Calculated properties

- P63/mmc Co(0001) on F-43m BN(111)B: r2SCAN+rVV10 shortest distance across 2.02 Å, interface dipole 0.628 eV
- Fm-3m RbH(110) on Cc Cu2SiS3(010): r2SCAN+rVV10 work of separation 0.875 J/m², shortest distance across 1.50 Å, interface dipole -1.74 eV
- rock-salt KF(100)/cubic NaF(100) stack: r2SCAN+rVV10 with HSE06 band edges valence offset (film less substrate) 0.184 eV, conduction offset (film less substrate) -0.252 eV
- InAs–Al0.625Ga0.375As0.1875Sb0.8125 heterointerface (substrate: InP(001)): HSE06+SOC electron barrier from the first layer into the second 1.13 eV, hole barrier from the first layer into the second -0.324 eV, calculated first layer's gap 0.319 eV, calculated second layer's gap 1.12 eV
- tetragonal Mo2B(001) on a tetragonal ZnGeAs2(100) substrate: r2SCAN+rVV10 shortest distance across 2.51 Å, interface dipole 0.873 eV
- cubic YB6(110) on a monoclinic Pd5B2(11-1) substrate: r2SCAN+rVV10 work of separation 2.97 J/m², shortest distance across 1.83 Å, contact potential 0.606 eV
- ilmenite-type CaSnO3(01-12)/hexagonal GaS(0001) stack, lattice match 2: r2SCAN+rVV10 with HSE06 band edges valence offset (film less substrate) -0.900 eV, conduction offset (film less substrate) 1.63 eV
- rhombohedral MgCN2(01-12) on an orthorhombic Zn2SnO4(101) [spinel (111)] substrate: r2SCAN+rVV10 work of separation 1.14 J/m², shortest distance across 1.97 Å, interface dipole -0.00177 eV
- LaGaO3–NaSbO3 heterointerface (substrate: LaAl0.5Ga0.5O3(001)): a dielectric-dependent hybrid+SOC hole barrier from the first layer into the second 0.742 eV, calculated first layer's gap 6.04 eV, calculated second layer's gap 3.76 eV
- zinc-blende ZnTe(111)A on an α-Zn2SiO4(21-31) substrate, lattice match 2: r2SCAN+rVV10 work of separation 0.839 J/m², shortest distance across 1.96 Å, interface dipole -0.547 eV
- orthorhombic RuB2(110) on a tetragonal SnO2(110) substrate, lattice match 2: r2SCAN+rVV10 (remark: this method failed a lab check: work of separation) work of separation 2.17 J/m²
- Sc3MgO in P63/mmc, no. 194: DFT-r2SCAN (remark: the magnetic order is undecided) magnetic moment 0.02 μB per atom